Computed values

With r2SCAN meta-GGA, we obtain for Ag at the coincidence interface of Cu(111) with C-terminated 3C-SiC(-1-1-1) (one solute atom per 0.72 nm², matched at 13:9 surface cells, rotated by 13.9°, SiC strained by -1.4% and -1.4%) (remark: not checked against measurements; an idealized interface, with no sites tried inside the SiC) a free-surface segregation energy in copper, solute on the Cu fracture surface, referenced to a bulk substitutional site (negative if bound) of -0.58 eV.
Calculations on the reaction Hf(OiPr)4 → C12H27HfO4* + H* (by C-H scission; Hf(OiPr)4 = tetraisopropoxohafnium) on Mo(110) (clean surface) (1.54 nm² cell, gas at 10 Pa) with transition-state theory on r2SCAN+rVV10 (remark: this method missed its lab check on sticking probabilities; with estimated vibrations) yield an Arrhenius parameter Ea for the rate constant from the adsorbed state at 250 °C of 0.47 eV, a log10(A / s⁻¹) for the reaction from the adsorbed state at 250 °C of 12.6, a log10 of the forward rate constant from the adsorbed state (s⁻¹) at 250 °C of 8.1, a log10(k_rev/s⁻¹) at 250 °C of 0.3 and a log10 of the reaction probability per surface collision at 250 °C of 0.0.
With PBEsol on rescaled r2SCAN geometries, we obtain for C trapped at a vacancy of Si in TiSi (space group Pnma) (C next to 7 Ti and 2 Si) (remark: not checked against measurements) an interstitial C–vacancy binding energy without zero-point correction (positive = attractive) of 2.45 eV and an Eb(C–vacancy) for interstitial C (positive = bound, incl. r²SCAN ZPE) of 2.51 eV.
With harmonic transition-state theory on rev-vdW-DF2, we obtain for the transfer of the cyclopentadienyl ring from adsorbed CpAl(N(CH3)2)2 to the Al/Ni-terminated NiAl(110) surface to leave adsorbed Al(N(CH3)2)2 (remark: this method missed its lab check on barriers) a log₁₀ of the forward rate constant kf (s⁻¹) at 200 °C of 5.9, a log₁₀ of the forward rate constant kf (s⁻¹) at 300 °C of 7.2, a log₁₀ of the forward rate constant kf (s⁻¹) at 400 °C of 8.2, a common logarithm of the rate constant of the back reaction in s⁻¹ per site, at 300 °C and unit coverages of 5.7 and a log₁₀ of the surface reaction probability per collision from the gas phase at 300 °C of 0.0.
With r2SCAN meta-GGA, we obtain for a Ga atom (bonded to 3 O and 1 H; to 4 O without the defect; 1.72 Å from the defect) at an O vacancy holding one H (charge +1; as H on metal; the missing O was bonded to 2 Ga and 1 Zn; nearest metals Ga at 2.0 Å, Ga at 2.0 Å, Zn at 2.9 Å, Ga at 3.2 Å and Ga at 3.3 Å) in amorphous In-Ga-Zn-O (In:Ga:Zn = 1:3:2) (remark: such values missed their lab check; a learned potential made the glass) a C_Q(⁷¹Ga) of 23.9 MHz and an electric field gradient asymmetry parameter of 0.22.
Calculations on wurtzite GaN containing 16.7 at.% neodymium relative to total cations (stress-free, one quasi-random Ga40Nd8N48 cell, uniform polarization reversal through the layered hexagonal structure) with DFT (PBEsol) (remark: the same calculation in r2SCAN+rVV10 missed its lab check; real films switch at far lower fields) yield an Ec,int from the path's maximum slope, forward direction of 29.8 MV/cm and an intrinsic coercive field from the maximum slope of the switching path, backward of 29.4 MV/cm.
With RPBE//r2SCAN+rVV10, we obtain for the etch reaction 1/2 Fe2O3(s) + 3 Hacac(g) → Fe(acac)3(g) + 1.5 H2O(g) of Fe2O3 bulk phase (space group R-3c) (remark: only r2SCAN+rVV10 has a lab check's verdict; another spin state is close in energy) a net reaction energy per atom removed of 0.10 eV.
With LAK on r2SCAN geometries, we obtain for an O atom (bonded to 2 Ga and 1 Zn; 3.89 Å from the defect) at an O vacancy holding two H (charge 0; as two H on metals; the missing O was bonded to 3 Ga; nearest metals Ga at 1.6 Å, Ga at 2.0 Å, Ga at 2.1 Å, Ga at 3.5 Å and Ga at 3.5 Å) in amorphous Ga-Zn oxide (Ga:Zn = 5:1) (remark: such values missed their lab check; a learned potential made the glass) a C_Q(¹⁷O) of 4.67 MHz.
With HSE06-D3//r2SCAN+rVV10, we obtain for InMe3 adsorbed on β-Si3N4(0001) with 6.0 F and 6.0 NH per nm² (coverage 0.67 per nm², intact) (remark: not checked against measurements) an E_ads (negative for stable adsorption) of -0.64 eV.
With LAK + Landauer transport, we obtain for the asymmetric 50.1° grain boundary (2 -3 0)/(-2 8 -7) (Σ39) in L12 Ni3Si (remark: the same calculation in r2SCAN missed its lab check on pure metals' clean boundaries) a resistance–area product (RA) of 6.81 fΩ m², a mean reflection coefficient for electrons arriving from the (2 -3 0) grain of 70.1 %, a mean reflection coefficient for electrons arriving from the (-2 8 -7) grain of 70.5 % and a ballistic Landauer conductance per unit area of 0.1032 ×10¹⁵ S/m².
With ωB97M-V without VV10//ωB97X-D3(BJ), we obtain for gaseous Ir(C2H4)(CO) (name: carbonyl(ethylene)iridium) a net dipole moment of 2.42 D.
Calculations on CH2CHCCH2 adsorbed on Ir(111) with optB88-vdW//rev-vdW-DF2 (remark: the same calculation in rev-vdW-DF2 missed its lab check) yield a formation energy relative to CH4(g) and H2(g) of 2.62 eV.
Calculations on the step in which adsorbed Al(C2H5)2 and adsorbed RuCl4 react to give adsorbed Al(C2H5)2Cl and adsorbed RuCl3 on Al-terminated RuAl(100) with harmonic transition-state theory on r2SCAN+rVV10//rev-vdW-DF2 (remark: the same calculation in rev-vdW-DF2 missed its lab check on barriers; a bond is so stretched that an adsorbate may be little more than its pieces) yield a common logarithm of the rate constant of the back reaction in s⁻¹ per site, at 300 °C and unit coverages of 3.9.
Calculations on a pair of neutral Li and Zn atoms in vacuum (lowest electronic state found, spin-unrestricted) with scalar-relativistic CCSD(T) (remark: unlike r2SCAN's) yield a Nα − Nβ at R = 0.5 Å of 1.
Calculations on an O atom (in C6H19HfInN3O2; bonded to H and In; accepting an H bond from O) of the adsorbed product of the step In-O-H* + Hf(NMe2)4 → In-O-Hf(NMe2)3* + HNMe2 (earlier: InMe3 binds at O-H and loses Me as CH4, then H2O replaces the grafted group's Me with OH, releasing CH4 (twice)) on hydroxylated α-cristobalite SiO2(101) (single silanols, 4.9 OH/nm²) (coverage 0.61 per nm²) with r2SCAN ΔSCF on r2SCAN+rVV10 geometries (remark: not checked against measurements; the product may have lower forms) yield a ΔEB(O 1s) relative to O bound to 2 H in H2O(g) of -2.60 eV, an initial-state contribution to the O 1s core-level shift relative to O bonded to 2 H in gas-phase H2O of 0.20 eV and an O 1s final-state shift (screening part only) vs. O bonded to 2 H in H2O(g) of -2.80 eV.
Calculations on the etch step (*Si)(*SiH)2SiH + HCl(g) → (*Si)(*SiH)SiHCl + *SiH2 (HCl breaking the Si-Si chain bond) on (110) surface of silicon with every outermost atom terminated by a single hydrogen atom (1.25 nm² cell) with r2SCAN+rVV10 yield a ZPE correction to the activation energy from the adsorbed state of -0.03 eV, a vibrational zero-point correction to the saddle-point energy relative to the infinitely separated reactants of -0.01 eV, a vibrational zero-point correction to ΔE_ads of the unreacted molecule of 0.02 eV and a ZPE correction to ΔE_rxn (product relative to separated reactants) of 0.07 eV.
With HSE06 on r2SCAN+rVV10 geometries, we obtain for AlN in the NaCl (B1) structure containing 16.7% calcium and 16.7% silicon on the metal sites (stress-free, one quasi-random Al32Ca8Si8N48 cell) (remark: not checked against measurements) a VBM relative to wurtzite, aligned at the anions of -0.05 eV and a ΔCBM vs. wurtzite, anion alignment of 0.31 eV.
Calculations on a Zr atom (bonded to 6 O at 2.05 to 2.21 Å; 3.5 Å into the monoclinic ZrO2(010) from the electrode's outer plane) in a stack of MIM structure with a monoclinic ZrO2(010) dielectric and TiN(001) electrodes with LAK ΔSCF on r2SCAN geometries (remark: atoms' shifts narrowly missed their lab check; one small model of the interface; the stack has a lower, rebuilt form; the stack's own moments are left out; a final state screened by an electron from the metal, up to 1 eV under the poorly screened one; the oxide's binding energies are probably too high) yield a ΔBE (Zr 3d, Fermi-referenced solid minus vacuum-referenced ZrF4 gas) of -9.01 eV.
With RPBE//rev-vdW-DF2, we obtain for the dissociation of adsorbed CH3N(CH)CHCH(O)N(CH3)CH3 into adsorbed CH3N(C)CHCH(O)N(CH3)CH3 and H on Co(0001) (remark: not checked against measurements) a reaction energy for separately adsorbed reactants and products of -0.18 eV.
Calculations on aqueous-phase In–N bond scission by HF + H3O⁺ in the InN model cluster In(OH)2(H2O)-NHIn(OH)2(H2O) (3 further explicit waters, etchant at 1 mol/L, its parts already together, a path on which the metal first binds the new group) with LC-ωPBE-D3(BJ)/SMD//B3LYP-D4 (remark: this method missed its lab check; the change with temperature is unreliable; the metal has fewer neighbors than in many solids, so may react far more easily than its film; the metal may hold too few waters; ωB97M-V's barriers on metals are below measured ones; forms with a further bridge, which can be much lower, were left out) yield a log10 of the reaction rate per bond in 1/s from the Eyring equation at 80 °C with the preassociated etchant complex at 1 M of 2.5.
With rev-vdW-DF2, we obtain for Ru(tmm)(CO)3 adsorbed on Ru(0001) precovered with 3.1 tmm per nm² (1.59 nm² cell, tmm: trimethylenemethane) a sum of net atomic Bader charges over the adsorbate of -0.02 e, a Δφ on adsorption of 0.11 eV and a highest harmonic wavenumber of the adsorbate of 3134 cm-1.
Calculations on the gas-phase reaction Ga(NH2)2(NMe2) → Ga(NH2)(NMe2) + NH2 with PBE0-D3(BJ) yield a R(Ga-N_LG) in the reactant, LG = leaving group of 1.818 Å, a Wiberg-Mayer bond order to the leaving group (total) of 0.96, a relaxed force constant of the bond that breaks of 306 N/m, an atoms-in-molecules (AIM) charge on the leaving ligand in the reactant of -0.56 e and a De (frozen fragment geometries) of 380 kJ mol⁻¹.
With r2SCAN meta-GGA, we obtain for an In atom (bonded to 6 O; 2.83 Å from the defect) at an O vacancy holding two H (charge +2; as one H on metal and a hydroxyl; the missing O was bonded to 1 In, 1 Ga and 2 Zn; nearest metals Ga at 1.9 Å, Zn at 2.1 Å, Zn at 2.5 Å, In at 2.6 Å and Ga at 3.5 Å) in amorphous InGaZnO4 generated with a cooling rate of 3 K/ps (remark: such values missed their lab check, which had only other elements; a learned potential made the glass; includes a lasting rearrangement of the glass) a ¹¹⁵In C_Q of 98 MHz and an electric field gradient asymmetry parameter of 0.64.
With r2SCAN-D4//ωB97X-D3(BJ), we obtain for the loss of H⁻ from SiH(OH) on gas-phase electron attachment to leave neutral Si(OH) (remark: not checked against measurements) a reaction threshold energy from thermochemistry at 0 K of 2.33 eV.
Calculations on the gas-phase ligand exchange Ir(EtCp)(chd) + AlCl3 → Ir(chd)Cl + Al(EtCp)Cl2 (chd: 1,3-cyclohexadiene) with transition-state theory with Eckart tunneling on PBE0-D3(BJ)//ωB97X-D3(BJ) (remark: not checked against measurements; in ωB97M-V at 300 °C it's limited by the products' separation, so only an upper bound) yield a log10 k at 100 °C (high-pressure limit, k in cm³ molecule⁻¹ s⁻¹) of -28.4, a log10 k at 200 °C (high-pressure limit, k in cm³ molecule⁻¹ s⁻¹) of -24.1, a log10 k at 300 °C (high-pressure limit, k in cm³ molecule⁻¹ s⁻¹) of -21.3 and a log10 k at 400 °C (high-pressure limit, k in cm³ molecule⁻¹ s⁻¹) of -19.4.
Calculations on H⁺ fragment ion production via e⁻ + Sn(O)H → SnO + H⁺ + 2e⁻ in the gas phase with PBE0-D3(BJ)//ωB97X-D3(BJ) (remark: not checked against measurements) yield a reaction threshold energy from thermochemistry at 0 K of 14.52 eV.
Calculations on the gas-phase dissociation Pt(CO)2(NCMe) → Pt(CO)(NCMe) + CO (NCMe: acetonitrile) with PBE0-D3(BJ)//ωB97X-D3(BJ) (remark: not checked against measurements) yield a dissociation energy at 0 K of 0.79 eV.
Calculations on the reaction NH2* → NH* + H* (decomposition of an adsorbed fragment; the group's H moves to a surface C atom that is two bonds from its site) at two neighbouring atoms of a step's edge (C-NH2 and bare C) on stepped 4H-SiC(0001) surface with bilayer steps, H-terminated except at the reaction site (2.62 nm² cell) with HSE06-D3(BJ)//r2SCAN+rVV10 with a ωB97M-V cluster correction (remark: not checked against measurements; the reference surface relaxed to a lower form) yield a reaction energy (ΔE_rxn) of -0.35 eV.
Calculations on wurtzite AlN with Ca on 33.3% of the cation sites and V on 16.7% of the cation sites (stress-free, one quasi-random Al24Ca16V8N48 cell) with r2SCAN+rVV10 yield a mean Born effective charge of N, ⊥ c of -2.68 e and a mean Z*33 of N (3 ∥ c) of -2.65 e.
Calculations on the second transition state in the aqueous cleavage of the Si-Si bond of SiH2(OH)-Si(SiH3)(GeH3)2 (a cluster model of SiGe) by HF (3 further explicit waters, etchant at 1 mol/L, associative path; at this point: Si-Si breaks) with ωB97M-V/SMD//B3LYP-D4 yield a Si-Si WBO (bond to leaving group) of 0.10, a central Si atomic charge (IAO) of 1.42 e and a net atomic charge of the leaving Si from IAO population analysis of -0.44 e.
With LAK on r2SCAN geometries, we obtain for an O atom (bonded to 2 In and 1 Ga; 3.63 Å from the defect) at interstitial H (charge -1; as a hydroxyl; nearest metals In at 2.4 Å, In at 2.5 Å, In at 2.8 Å, In at 2.9 Å and In at 2.9 Å) in amorphous In-Ga-Zn oxide (In:Ga:Zn = 4:1:1) (remark: such values missed their lab check; a learned potential made the glass; it may ionize in a larger cell; metals trap two of the electrons, and in HSE06 such forms are almost never as stable as charge +1; includes a lasting rearrangement of the glass) a C_Q(¹⁷O) of 3.72 MHz.
With DFT-LDA, we obtain for wurtzite BeO containing 4.17 at.% magnesium relative to total cations (stress-free, one quasi-random Be46Mg2O48 cell) (remark: not checked against measurements) a longitudinal acoustic velocity along c (open circuit) of 12.28 km/s.